Within r2SCAN, V₂W₁₅In₂ (P4/mmm) is found to have a formation energy per atom of 0.0 eV atom⁻¹. Within r2SCAN, Li3Zn4VS8 (P-4) is found to have a formation energy per atom of -1.1 eV atom⁻¹. Rh2O3(II)-type indium oxide was studied in r²SCAN+rVV10, where its calculated density equals 7.54 g/cc, its decomposition energy ΔEd (compound minus competing phases) equals 28 meV per atom and its E_coh equals 4.65 eV atom⁻¹. Experimentally, In2O3 (Ia-3) has a density of 7.12 g/cm³ (bulk) and a cohesive energy of 4.49 eV per atom. The (001) surface of Ba2NiScGeO3 (P4/nmm) (no spin) was studied in r²SCAN+rVV10, where its surface energy γ equals 0.7 J/m².